DFT results

ordered SnHg₂Se₂.₅Te₀.₅ (P3m1, #156) by PET-OMAD-S (machine-learned potential) => lowest optical phonon at the zone centre (negative if imaginary) 16.85 cm⁻¹
SrGeBr (R3̄m, #166) by DFT (PBEsol) => bulk modulus 25 GPa
CaMgO₂ (Pmmn, #59), +2.4% biaxial strain in the (001) plane by AM05 => energy relative to the unstrained cell 11.23 meV/atom, mean in-plane stress, positive in tension 6.117 GPa
TiSi₂C₃ (P6₃mc, #186) by DFT (PBEsol) => mean electron effective mass 1.26 electron masses
Hf₄P (Pm3̄m, #221) by MACE-MPA-0 (machine-learned potential) => shear modulus (Hill average) 55.97 GPa, Young's modulus (Hill average) 148.2 GPa, elastic constant C11 282.4 GPa, elastic constant C12 69.69 GPa, elastic constant C44 35.33 GPa, Poisson's ratio (Hill average) 0.324
Sr₄Zr₃PbO₁₂ (Im3̄m, #229), on the lattice of Ba4Zr3PbO12 by DFT (PBEsol) (remark: without LO-TO splitting) => highest zone-center phonon frequency 765 cm⁻¹
Ba₃Sb₂O₈ (R3̄m, #166), +1.2% biaxial strain in the (0001) plane by DFT (PBEsol) (remark: without LO-TO splitting) => highest zone-center phonon frequency 752 cm⁻¹
BiTeI (C2/m, #12) by DFT-LDA => calculated band gap 0.92 eV [experiment: BiTeI (P3m1): optical gap 0.45 eV (295 K, indirect edge, includes participating phonon energy, absorption edge)]